First-principles data

Q: What does r2SCAN give for Hf2PbSrO6 (space group Imm2) (uniaxial [001] strain of +2%)?
A: The lowest ω_opt(Γ) (< 0 if imaginary) is 43.66 cm^-1, the average ε_∞ is 4.883 and the n_∞ (orientational average) is 2.210.

Task: estimate the PBEsol result for MnCdP (space group P4/nmm).
Answer: cell volume per atom 14.7 Å³ per atom

Q: What does r2SCAN+D3(BJ)-ATM give for ZnTi4 (space group I4/mmm) (+1.2% equibiaxial strain in (100))?
A: The electronic DOS in a window of about ±0.2 eV centered on the Fermi energy is 1.197 states/eV per atom, the ΔE vs. the undeformed cell is 2.726 meV atom⁻¹ and the average in-plane stress (tensile positive) is 2.368 GPa.

Q: What does Stillinger-Weber (force field) give for ZnHg5S2Te4 (space group P3m1)?
A: The G_H is 16.51 GPa, the Young's modulus (Voigt–Reuss–Hill average) is 44.58 GPa, the elastic stiffness constant C11 is 72.37 GPa, the elastic stiffness constant C12 is 38.72 GPa, the elastic stiffness constant C13 is 36.54 GPa and the elastic stiffness constant C33 is 78.04 GPa.

Task: estimate the WC result for Sc2SeS (space group R3m).
Answer: electronic DOS in a window of about ±0.2 eV centered on the Fermi energy 0.492 states/eV per atom and average electron speed at the Fermi level 2.963 10⁵ m/s

Task: estimate the PBEsol result for MnCo2Sn (space group Fm-3m) (+3% uniaxial strain along [110]).
Answer: electronic DOS in a window of about ±0.2 eV centered on the Fermi energy 0.344 states/eV per atom, average electron speed at the Fermi level 5.160 10⁵ m/s, spin polarization around the Fermi energy 78.84 %, largest local magnetic moment (spin contribution) 3.158 μ_B, ΔE vs. the undeformed cell 8.073 meV atom⁻¹ and σ (uniaxial, tension positive) 6.854 GPa
Measurements on unstrained MnCo2Sn (L2_1, Fm-3m) find an ordered moment of 3.6 μB (for Mn).

Task: estimate the PET-OMAD-S+D3(BJ) (machine-learned potential) result for AlZn3GaSe6 (space group R3m).
Answer: lowest ω_opt(Γ) (< 0 if imaginary) 26.27 cm^-1

Q: What does vdW-DF2 give for KFrBr2 (space group R-3m)?
A: The direction-averaged hole mass m_h (harmonic mean) is 1.330 m0.

Q: What does SevenNet-0 (machine-learned potential) give for Zn4Y3LaCa4 (space group Cm)?
A: The cell volume per atom is 28.7 Å³ per atom.

Q: What does HSE06 give for Sn2Ni2PbO7 (space group I4/mmm) (remark: not the ground state)?
A: The calculated density is 7.795 g/cm^3, the ⟨d_NN⟩ is 2.111 angstrom, the cell parameter a is 4.117 angstrom, the cell parameter along the c axis is 16.94 angstrom and the average distance from the Pb site to its 12 nearest neighbors is 2.914 angstrom.

Task: estimate the r2SCAN result for GeO2 (space group I-4m2).
Answer: calculated density 3.385 g/cm^3, cell parameter a 9.017 angstrom and cell parameter along the c axis 5.050 angstrom
In the lab, GeO2 (amorphous, vitreous) shows a density of 3.637 g/cm³ (298 K).

Q: What does rVV10 give for Te4AsP3I4 (space group P3m1)?
A: The ΔE_f is -0.17 eV/atom.

Task: estimate the PBEsol+DMFT result for MoGe2C3 (space group P3m1).
Answer: largest persistent d-electron local moment in the paramagnet 0.164 μ_B, instantaneous d-shell moment (maximum over sites) 1.762 μ_B and QP mass enhancement 1.160

Task: estimate the r2SCAN result for CsI2 (space group C2/m).
Answer: min. Cs–1NN distance 3.857 angstrom and longest center-to-vertex distance in the Cs coordination polyhedron 4.284 angstrom

Task: estimate the AM05 result for GaAuNi2 (space group Fm-3m).
Answer: electronic DOS in a window of about ±0.2 eV centered on the Fermi energy 0.568 states/eV per atom and average electron speed at the Fermi level 5.518 10⁵ m/s

Task: estimate the PET-OMat-S (machine-learned potential) result for AlTiN2 (space group I41/amd).
Answer: cell volume per atom 9.1 Å³ per atom